DFT results

Ga6Sr4O12S (space group I-43m, cubic), +2.25% biaxial strain parallel to (001), zero out-of-plane strain | PET-OMat-S (machine-learned potential) | E(ε) − E(0): 9.386 meV atom⁻¹ | avg. in-plane stress (+ = tension): 3.366 GPa
Zr2Hf3N4 (space group C2/m, monoclinic), +1.2% biaxial strain parallel to (001) | MACE-MPA-0 (machine-learned potential) | E(ε) − E(0): 4.742 meV atom⁻¹ | avg. in-plane stress (+ = tension): 4.723 GPa